| formula | symmetry | system | functional | remark | result | observed |
|---|---|---|---|---|---|---|
| V<sub>3</sub>O<sub>4</sub> | I4<sub>1</sub>md | - | HSE06 | - | HSE06 mean altermagnetic band splitting 0.083 eV | - |
| sodium iodate | R3c | - | r²SCAN | - | ρ<sub>calc</sub> 4.22 g/cc; energy relative to the most stable decomposition products 32 meV atom⁻¹; atomization energy per atom 3.10 eV per atom | NaIO3 (Pnma): density = 4.3 g/cm³ |
| Ge2SiS6 | Fdd2 | - | r2SCAN+rVV10 | - | enthalpy of formation -0.51 eV per atom | - |
| IrNi | R-3m | - | r²SCAN | the magnetic order is undecided | largest atom-resolved magnetic moment 0.89 Bohr magnetons; μ_0M_s 0.59 T; absolute spin polarisation at the Fermi level 18 %; E(lowest non-FM order) − E(FM) 3 meV per magnetic atom | - |
| FeGaGe2 | P4/nmm | - | r²SCAN | - | enthalpy of formation 0.13 eV per atom | - |
| Na2VI4 | I41/amd | - | r2SCAN+U+rVV10 | - | ρ<sub>calc</sub> 4.23 g/cc; energy relative to the most stable decomposition products 59 meV atom⁻¹ | - |
| BeFe<sub>4</sub>V<sub>2</sub>Si | P4/mmm | (112) surface, NSP calculation | PBEsol | - | specific surface energy 3.30 J/m2 | - |
| Cu<sub>2</sub>RhTi<sub>2</sub>Ge<sub>2</sub>Si<sub>2</sub> | Pnma | - | r²SCAN | - | ρ<sub>calc</sub> 6.78 g/cc; energy relative to the most stable decomposition products 46 meV atom⁻¹; atomization energy per atom 4.90 eV per atom; density of states at the Fermi energy 0.28 per eV per atom | - |
| MoFeCsO<sub>5</sub> | P3<sub>1</sub>21 | - | r²SCAN | - | enthalpy of formation -2.02 eV per atom | - |
| AgK<sub>4</sub>TeS<sub>2</sub> | C2 | - | HSE06 | - | calculated lowest direct bandgap 2.76 eV; calculated SOC-corrected band gap 2.57 eV | - |
| C15 Co<sub>2</sub>Zr | - | - | r²SCAN | - | net spin moment 0.68 μ_B/atom | - |
| Sc<sub>2</sub>SbAs | P6<sub>3</sub>/mmc | - | r²SCAN | - | net spin moment 0.00 μ_B/atom | - |